We ran r2SCAN+U on tetragonal K4AgCu3F12 (I4/mmm) and found that its electrons per atom (filled shells, K 3p) is 6.0, its band centre from the valence band top (filled shells, K 3p) is -11.51 eV, its electrons per atom (filled shells, Ag 4d) is 9.4, its band centre from the valence band top (filled shells, Ag 4d) is -2.45 eV, its electrons per atom (filled shells, Cu 3d) is 9.1 and its band centre from the valence band top (filled shells, Cu 3d) is -3.47 eV.
We ran r2SCAN+rVV10 on triclinic C19H18ClNO (P-1) and found that its electrons per atom (filled shells, C 2p) is 2.8, its band centre from the valence band top (filled shells, C 2p) is -4.47 eV, its electrons per atom (filled shells, H 1s) is 0.7, its band centre from the valence band top (filled shells, H 1s) is -5.59 eV, its electrons per atom (filled shells, O 2p) is 4.7 and its band centre from the valence band top (filled shells, O 2p) is -3.49 eV.
When tetragonal Ag2CdSnS4 (I-42m) is calculated with r2SCAN+rVV10, the electrons per atom (filled shells, Ag 4d) is 9.8, the band centre from the valence band top (filled shells, Ag 4d) is -3.08 eV, the electrons per atom (filled shells, Cd 4d) is 10, the band centre from the valence band top (filled shells, Cd 4d) is -8.38 eV, the electrons per atom (filled shells, Sn 5s) is 1.2 and the band centre from the valence band top (filled shells, Sn 5s) is -8.92 eV.
When orthorhombic V2RuB2 (Cmmm) is calculated with r2SCAN, the electrons per atom (filled shells, V 3d) is 3.9, the band centre from the Fermi level (filled shells, V 3d) is -2.85 eV, the electrons per atom (filled shells, Ru 4d) is 7.2, the band centre from the Fermi level (filled shells, Ru 4d) is -3.32 eV, the electrons per atom (filled shells, B 2p) is 2.6 and the band centre from the Fermi level (filled shells, B 2p) is -5.07 eV.
When tetragonal Hf3Re2Tl (P4/mmm) is calculated with r2SCAN, the electrons per atom (filled shells, Hf 5d) is 3.0, the band centre from the Fermi level (filled shells, Hf 5d) is -2.41 eV, the electrons per atom (filled shells, Re 5d) is 6.1, the band centre from the Fermi level (filled shells, Re 5d) is -2.09 eV, the electrons per atom (filled shells, Tl 6s) is 1.2 and the band centre from the Fermi level (filled shells, Tl 6s) is -7.60 eV.
When monoclinic CrAu5 (Cm) is calculated with r2SCAN, the electrons per atom (filled shells, Cr 3d) is 5.0, the band centre from the Fermi level (filled shells, Cr 3d) is -1.60 eV, the electrons per atom (filled shells, Au 5d) is 9.7 and the band centre from the Fermi level (filled shells, Au 5d) is -4.43 eV.
We ran r2SCAN on monoclinic Ca5PuS6 (C2/m) and found that its electrons per atom (filled shells, Pu 6d) is 2.0, its electrons per atom (filled shells, Pu 5f) is 5.7, its band centre from the Fermi level (filled shells, Pu 5f) is -0.83 eV, its electrons per atom (filled shells, S 3p) is 5.2 and its band centre from the Fermi level (filled shells, S 3p) is -4.43 eV.
We ran r2SCAN on BaAu4Sn4 (C2/m) and found that its electrons per atom (filled shells, Ba 5p) is 6.0, its band centre from the Fermi level (filled shells, Ba 5p) is -13.92 eV, its electrons per atom (filled shells, Au 5d) is 9.7, its band centre from the Fermi level (filled shells, Au 5d) is -4.91 eV, its electrons per atom (filled shells, Sn 5s) is 1.7 and its band centre from the Fermi level (filled shells, Sn 5s) is -7.18 eV.
We ran r2SCAN+rVV10 on orthorhombic C6H10N2O4 (Ibam) and found that its electrons per atom (filled shells, N 2p) is 4.2 and its band centre from the valence band top (filled shells, N 2p) is -8.02 eV.
We ran r2SCAN on trigonal TaNbCAs (P-3m1) and found that its electrons per atom (filled shells, Ta 5d) is 3.9, its band centre from the Fermi level (filled shells, Ta 5d) is -4.13 eV, its electrons per atom (filled shells, Nb 4d) is 4.1, its band centre from the Fermi level (filled shells, Nb 4d) is -3.83 eV, its electrons per atom (filled shells, C 2p) is 3.3 and its band centre from the Fermi level (filled shells, C 2p) is -5.04 eV.
We ran r2SCAN on monoclinic Cs4(HSeO4)2(H3AsO4)(SeO4) (P2_1) and found that its electrons per atom (filled shells, As 4p) is 1.3, its band centre from the valence band top (filled shells, As 4p) is -5.21 eV, its electrons per atom (filled shells, Se 4p) is 1.5, its band centre from the valence band top (filled shells, Se 4p) is -4.91 eV, its electrons per atom (filled shells, O 2p) is 4.9 and its band centre from the valence band top (filled shells, O 2p) is -2.20 eV.
We ran r2SCAN+U on monoclinic BaV10O17 (C2/c) and found that its electrons per atom (filled shells, Ba 5p) is 5.9, its band centre from the valence band top (filled shells, Ba 5p) is -12.63 eV, its electrons per atom (filled shells, V 3d) is 3.1, its band centre from the valence band top (filled shells, V 3d) is -2.76 eV, its electrons per atom (filled shells, O 2p) is 5.0 and its band centre from the valence band top (filled shells, O 2p) is -4.57 eV.
When monoclinic Na3TiCl6 (P2_1/c) is calculated with r2SCAN+U, the electrons per atom (filled shells, Ti 3d) is 2.4, the band centre from the valence band top (filled shells, Ti 3d) is -2.52 eV, the electrons per atom (filled shells, Cl 3p) is 5.6 and the band centre from the valence band top (filled shells, Cl 3p) is -2.91 eV.
When Bi2O2S (I4/mmm) is calculated with r2SCAN, the electrons per atom (filled shells, S 3p) is 4.9 and the band centre from the valence band top (filled shells, S 3p) is -1.04 eV.
When triclinic Ag2Cr2O7 (P-1) is calculated with r2SCAN, the electrons per atom (filled shells, Ag 4d) is 9.7, the band centre from the valence band top (filled shells, Ag 4d) is -1.59 eV, the electrons per atom (filled shells, Cr 3d) is 3.9, the band centre from the valence band top (filled shells, Cr 3d) is -4.62 eV, the electrons per atom (filled shells, O 2p) is 4.7 and the band centre from the valence band top (filled shells, O 2p) is -3.53 eV.
We ran r2SCAN on monoclinic Ba2Cu3VS6 (C2/c) and found that its electrons per atom (filled shells, Ba 5p) is 6.0, its band centre from the valence band top (filled shells, Ba 5p) is -13.17 eV, its electrons per atom (filled shells, Cu 3d) is 9.7, its band centre from the valence band top (filled shells, Cu 3d) is -2.45 eV, its electrons per atom (filled shells, V 3d) is 3.9 and its band centre from the valence band top (filled shells, V 3d) is -3.34 eV.
When tetragonal Hf3Mn2In (P4/mmm) is calculated with r2SCAN, the electrons per atom (filled shells, In 5p) is 2.4 and the band centre from the Fermi level (filled shells, In 5p) is -3.11 eV.
We ran r2SCAN+rVV10 on RbKTeSe4 (Cm) and found that its electrons per atom (filled shells, Te 5p) is 3.8, its band centre from the valence band top (filled shells, Te 5p) is -2.82 eV, its electrons per atom (filled shells, Se 4p) is 4.5 and its band centre from the valence band top (filled shells, Se 4p) is -2.59 eV.
We ran r2SCAN on cubic BiPtSe (P2_13) and found that its electrons per atom (filled shells, Se 4p) is 4.4 and its band centre from the Fermi level (filled shells, Se 4p) is -4.11 eV.
When monoclinic Ba2(O2)F2 (C2/m) is calculated with r2SCAN, the electrons per atom (filled shells, Ba 5p) is 5.9, the band centre from the valence band top (filled shells, Ba 5p) is -11.34 eV, the electrons per atom (filled shells, O 2p) is 4.7, the band centre from the valence band top (filled shells, O 2p) is -2.75 eV, the electrons per atom (filled shells, F 2p) is 5.8 and the band centre from the valence band top (filled shells, F 2p) is -4.02 eV.
We ran r2SCAN on Y4Ir3Cu (P4/mmm) and found that its electrons per atom (filled shells, Y 4d) is 2.1, its band centre from the Fermi level (filled shells, Y 4d) is -2.76 eV, its electrons per atom (filled shells, Ir 5d) is 8.1, its band centre from the Fermi level (filled shells, Ir 5d) is -2.59 eV, its electrons per atom (filled shells, Cu 3d) is 9.7 and its band centre from the Fermi level (filled shells, Cu 3d) is -3.20 eV.
We ran r2SCAN on monoclinic Gd2MoO6 and found that its electrons per atom (filled shells, O 2p) is 4.8 and its band centre from the valence band top (filled shells, O 2p) is -2.70 eV.
We ran r2SCAN+rVV10 on monoclinic C14H15NO3S (P2_1) and found that its electrons per atom (filled shells, N 2p) is 3.9, its band centre from the valence band top (filled shells, N 2p) is -5.67 eV, its electrons per atom (filled shells, S 3p) is 1.5 and its band centre from the valence band top (filled shells, S 3p) is -7.95 eV.
We ran r2SCAN on Y2TaIr4Ge3 (P-4m2) and found that its electrons per atom (filled shells, Ge 4s) is 1.3, its band centre from the Fermi level (filled shells, Ge 4s) is -9.88 eV, its electrons per atom (filled shells, Ge 4p) is 2.9 and its band centre from the Fermi level (filled shells, Ge 4p) is -4.22 eV.
We ran r2SCAN on tetragonal BaNd2In2O7 (P4_2/mnm) and found that its electrons per atom (filled shells, Ba 5p) is 5.9, its band centre from the valence band top (filled shells, Ba 5p) is -11.00 eV, its electrons per atom (filled shells, Nd 5d) is 1.2, its band centre from the valence band top (filled shells, Nd 5d) is -2.20 eV, its electrons per atom (filled shells, In 5s) is 0.5 and its band centre from the valence band top (filled shells, In 5s) is -4.98 eV.
When cubic BaSrYSbO6 (F-43m) is calculated with r2SCAN, the electrons per atom (filled shells, Sb 5p) is 1.1, the band centre from the valence band top (filled shells, Sb 5p) is -4.08 eV, the electrons per atom (filled shells, O 2p) is 5.1 and the band centre from the valence band top (filled shells, O 2p) is -1.75 eV.
We ran r2SCAN+rVV10 on orthorhombic CeEuAgTe3 (Cmcm) and found that its electrons per atom (filled shells, Eu 4f) is 7.0, its band centre from the valence band top (filled shells, Eu 4f) is -0.06 eV, its electrons per atom (filled shells, Te 5s) is 1.7, its band centre from the valence band top (filled shells, Te 5s) is -11.40 eV, its electrons per atom (filled shells, Te 5p) is 4.6 and its band centre from the valence band top (filled shells, Te 5p) is -2.87 eV.
We ran r2SCAN on monoclinic Pb5HfTi4O15 (Cm) and found that its electrons per atom (filled shells, Pb 6s) is 1.8, its band centre from the valence band top (filled shells, Pb 6s) is -5.62 eV, its electrons per atom (filled shells, Pb 6p) is 0.9, its band centre from the valence band top (filled shells, Pb 6p) is -3.52 eV, its electrons per atom (filled shells, Hf 5d) is 1.8 and its band centre from the valence band top (filled shells, Hf 5d) is -3.81 eV.
We ran r2SCAN on Cr2C (Pbcn) and found that its electrons per atom (filled shells, Cr 3d) is 5.0, its band centre from the Fermi level (filled shells, Cr 3d) is -2.52 eV, its electrons per atom (filled shells, C 2p) is 3.4 and its band centre from the Fermi level (filled shells, C 2p) is -4.70 eV.
We ran r2SCAN on 6H-BaTcO3 and found that its electrons per atom (filled shells, Ba 5p) is 5.9, its band centre from the valence band top (filled shells, Ba 5p) is -12.06 eV, its electrons per atom (filled shells, Tc 4d) is 4.8, its band centre from the valence band top (filled shells, Tc 4d) is -3.70 eV, its electrons per atom (filled shells, O 2p) is 5.0 and its band centre from the valence band top (filled shells, O 2p) is -3.92 eV.
When orthorhombic ScRuIn (Cmcm) is calculated with r2SCAN, the electrons per atom (filled shells, Sc 3d) is 1.8, the band centre from the Fermi level (filled shells, Sc 3d) is -2.24 eV, the electrons per atom (filled shells, Ru 4d) is 7.5, the band centre from the Fermi level (filled shells, Ru 4d) is -2.28 eV, the electrons per atom (filled shells, In 5s) is 1.1 and the band centre from the Fermi level (filled shells, In 5s) is -6.51 eV.
We ran r2SCAN+rVV10 on rhombohedral Bi2Po2Se (R-3m) and found that its electrons per atom (filled shells, Bi 6s) is 2.0, its band centre from the valence band top (filled shells, Bi 6s) is -10.72 eV, its electrons per atom (filled shells, Bi 6p) is 2.6, its electrons per atom (filled shells, Po 6p) is 4.2, its band centre from the valence band top (filled shells, Po 6p) is -2.24 eV and its electrons per atom (filled shells, Se 4p) is 4.6.